Simulation summary

amorphous SiO2/HfO2 stack with an oxide layer whose cations are 75% barium and 25% niobium by r²SCAN (remark: a learned potential made the glass) -> shift in threshold voltage -1.18 V, thickness increase 3.15 Å, energy per cation relative to the crystalline oxide -1.32 eV
amorphous SiO2/HfO2 stack with an oxide layer whose cations are 75% dysprosium and 25% vanadium by r²SCAN (remark: a learned potential made the glass) -> shift in threshold voltage -0.141 V, thickness increase 2.79 Å, energy per cation relative to the crystalline oxide -0.188 eV
amorphous SiO2/HfO2 stack with an oxide layer whose cations are 75% beryllium and 25% zirconium by r²SCAN (remark: a learned potential made the glass) -> shift in threshold voltage 0.096 V, thickness increase 1.48 Å, energy per cation relative to the crystalline oxide 0.473 eV
amorphous SiO2/HfO2 stack with an oxide layer whose cations are 50% barium and 50% beryllium by r²SCAN (remark: a learned potential made the glass) -> shift in threshold voltage -0.829 V, thickness increase 2.07 Å, energy per cation relative to the crystalline oxide -0.768 eV
amorphous SiO2/HfO2 stack with an oxide layer whose cations are 75% lutetium and 25% cerium by r²SCAN (remark: a learned potential made the glass) -> shift in threshold voltage -0.295 V, thickness increase 2.64 Å, energy per cation relative to the crystalline oxide 0.222 eV
amorphous SiO2/HfO2 stack with an oxide layer whose cations are 50% barium and 50% calcium by r²SCAN (remark: a learned potential made the glass) -> shift in threshold voltage -1.09 V, thickness increase 2.57 Å, energy per cation relative to the crystalline oxide -1.10 eV
amorphous SiO2/HfO2 with an oxide layer of 50% In and 50% W by r²SCAN (remark: a learned potential made the glass) -> shift in threshold voltage -0.242 V, thickness increase 3.43 Å, energy per cation relative to the crystalline oxide 0.218 eV
amorphous SiO2/HfO2 stack with an oxide layer whose cations are 75% zirconium and 25% titanium by r²SCAN (remark: a learned potential made the glass) -> shift in threshold voltage -0.047 V, thickness increase 2.60 Å, energy per cation relative to the crystalline oxide 0.326 eV
amorphous SiO2/HfO2 stack with an oxide layer whose cations are 75% zirconium and 25% tungsten by r²SCAN (remark: a learned potential made the glass) -> shift in threshold voltage -0.059 V, thickness increase 3.09 Å, energy per cation relative to the crystalline oxide 0.318 eV
amorphous SiO2/HfO2 with an oxide layer of 75% Lu and 25% La by r²SCAN (remark: a learned potential made the glass) -> shift in threshold voltage -0.294 V, thickness increase 2.60 Å
a-SiO2/a-HfO2 (Pr oxide layer) by r²SCAN (remark: a learned potential made the glass) -> shift in threshold voltage -0.682 V, thickness increase 2.85 Å, energy per cation relative to the crystalline oxide -0.422 eV
amorphous SiO2/HfO2 stack with an oxide layer whose cations are 75% molybdenum and 25% strontium by r²SCAN (remark: a learned potential made the glass) -> shift in threshold voltage -0.410 V, thickness increase 4.03 Å, energy per cation relative to the crystalline oxide -0.687 eV
amorphous SiO2/HfO2 stack with an oxide layer whose cations are 50% cerium and 50% dysprosium by r²SCAN (remark: a learned potential made the glass) -> shift in threshold voltage -0.493 V, thickness increase 2.77 Å, energy per cation relative to the crystalline oxide 0.264 eV
amorphous SiO2/HfO2 stack with an oxide layer whose cations are 50% gallium and 50% lanthanum by r²SCAN (remark: a learned potential made the glass) -> shift in threshold voltage -0.372 V, thickness increase 2.51 Å, energy per cation relative to the crystalline oxide -0.188 eV
amorphous SiO2/HfO2 stack with an oxide layer whose cations are 50% praseodymium and 50% tantalum by r²SCAN (remark: a learned potential made the glass) -> shift in threshold voltage -0.329 V, thickness increase 3.02 Å, energy per cation relative to the crystalline oxide -0.255 eV
amorphous SiO2/HfO2 stack with an oxide layer whose cations are 50% gallium and 50% magnesium by r²SCAN (remark: a learned potential made the glass) -> shift in threshold voltage -0.133 V, thickness increase 1.79 Å, energy per cation relative to the crystalline oxide 0.194 eV